Computed values

| formula | method | remark | dissociation energy at 0 K [eV] |
|---|---|---|---|
| gas-phase dissociation SiH(NMe2)3⁺ → SiH(NMe2)2 + NMe2⁺ | ωB97M-V//ωB97X-D3(BJ) | not checked against measurements; a ground state's spin is unsure; the ion is taken intact, though it has a lower isomer | 5.59 |